First-principles data

We ran r2SCAN+rVV10 on t-phase HfO2 (space group P42/nmc) (cell relaxed to zero stress) (remark: not checked against measurements) and found that its B_H is 210 GPa and its shear modulus G (VRH) is 74 GPa.

We ran r²SCAN on a freestanding (111) thin film (t = 1.89 nm) of scandium trialuminide [Pm-3m] (8 layers of atoms, upper face decorated with ordered nitrogen adatoms (3.5 nm⁻²), J ∥ [10-1], T = 300 K, decomposed by projected weight in spheres around the atoms) and found that its relative contribution of atomic layer 6 from the top (aluminum and scandium) to the ballistic conductance is 10.8 %, its relative contribution of atomic layer 7 from the top (aluminum and scandium) to the ballistic conductance is 14.4 % and its relative contribution of atomic layer 8 from the top (aluminum and scandium) to the ballistic conductance is 17.1 %.

We ran r2SCAN+rVV10 on Sc single atom on suspended monolayer h-BN with a single V_N defect (adatom arriving from the upper side, at its relaxed position) and found that its net atomic charge of Sc from Bader analysis is 0.91 e, its Hirshfeld moment on Sc is 1.23 μ_B, its net magnetic moment (spin) is 2 μ_B and its shortest Sc–B distance d_min is 2.30 Å.

We ran PW6B95-D3(BJ)//ωB97X-D3(BJ) on RuOF4 + Si2H6 → RuH(O)F3 + SiH3SiH2F (gas-phase ligand exchange) (remark: not checked against measurements; a species has a lower, rearranged form) and found that its heat of reaction ΔH at 298 K is -151.0 kJ mol⁻¹.

We ran r2SCAN+rVV10 on 4-atom Sn nucleus on a Ta(110) substrate (unreacted adsorbed state) (remark: this method missed its lab check) and found that its energy of the heaped or upright form less the flat-lying form is 1.29 eV.

When the gas-phase reaction Ir(acac)(cod) + H2 → IrH(cod) + Hacac (acac: acetylacetonato, cod: 1,5-cyclooctadiene) is calculated with transition-state theory on ωB97M(2)//ωB97M-V (remark: not checked against measurements; the saddle lies below the separated products; oxidative addition wasn't searched), the log10 of the effective first-order rate constant in s⁻¹ for 100 Pa of coreactant at 200 °C is -11.2, the log10 of the effective first-order rate constant in s⁻¹ for 100 Pa of coreactant at 300 °C is -7.3 and the log10 of the effective first-order rate constant in s⁻¹ for 100 Pa of coreactant at 400 °C is -4.6.

When CoH adsorbed on Co(0001) is calculated with rev-vdW-DF2 (remark: some starts fell apart, so it may be short-lived), the shortest bond from adsorbate Co to surface Co is 2.19 Å, the closest H(ads)–Co(surf) contact is 1.78 Å and the cobalt–hydrogen bond length in the adsorbate is 1.81 Å.

We ran optB88-vdW//rev-vdW-DF2 on dissociation of adsorbed cyclo[CCCH2CH2CHCHCH2CH] into cyclo[CCCH2CH2CCHCH2CH]* and H* on Ru(0001) (remark: not checked against measurements) and found that its reaction energy relative to isolated adsorbed species, without coadsorbate interactions is -0.11 eV.